DFT results

Within r2SCAN0, the hafnium vanadium oxide Hf7VO16 in No. 1 (remark: the magnetic order is undecided) is found to have a net magnetization of 0.04 μB per atom. Within G0W0 with spin-orbit coupling, Na2MoO4 (disodium molybdate) in No. 227 is found to have a theoretical bandgap energy of 7.48 eV. As measured, it has an optical gap of 4.57 eV (absorption edge from [F(R)hv]^2 plot, UV-Vis diffuse reflectance). Within r2SCAN, the (112) surface plane of lead copper sulfide PbCu3S4 in No. 121 is found to have an E_ads(O) from r2SCAN of 1.61 eV, a *OH adsorption energy ΔE from r2SCAN of 0.60 eV and an atomic oxygen adsorption energy minus OH adsorption energy from the r²SCAN meta-GGA of 1.02 eV. The (010) surface of InNbO4 in P2/c was studied in r2SCAN+rVV10, where its semilocal electron affinity χ = E_vac − EC equals 3.46 eV and its IE (semilocal DFT) equals 7.25 eV. Within r2SCAN+rVV10, MgSb4Se7 in No. 164 is found to have a heat of formation of -0.46 eV/atom. Within r2SCAN, the niobium nickel germanide NbNiGe in No. 62 is found to have a heat of formation of -0.53 eV/atom. The (100) surface plane of O4S3Sc4 in No. 38 was studied in band alignment in G0W0 (on r2SCAN's bands) (remark: a learned potential puts a cut that couldn't be used 0.09 J/m² lower), where its G0W0 ionization potential equals 6.19 eV, its G0W0 electron affinity equals 3.25 eV, its G0W0 valence band offset Ev(Si) − Ev(material) for the most stable surface equals 0.26 eV, its G₀W₀ limiting barrier height for carriers from silicon equals 0.26 eV and its G₀W₀ quasiparticle conduction-band discontinuity at the lowest-energy face with respect to Si equals 1.37 eV. Cu3NbS2Te2 in No. 35 was studied in HSE06+D3, where its volume equals 22.1 Å^3/atom. The (10-11) surface of TiCrAs in P-62m (no spin) was studied in PBEsol (remark: perhaps lowered by a distortion), where its specific surface energy equals 2.00 J m⁻². Within r2SCAN+rVV10, Se3TeZn4 in No. 121 is found to have a heat of formation of -0.74 eV/atom. the magnesium indium nitride MgIn2N2 in No. 194 was studied in r2SCAN, where its crystallographic density Dx equals 6.44 g/cm^3, its energy above the lowest-energy combination of other phases equals 7 meV/atom and its crystal binding energy relative to isolated atoms equals 3.57 eV/atom. Within r2SCAN+rVV10, SrCa15Bi32O64 in C2/m is found to have a volume of 17.0 Å^3/atom.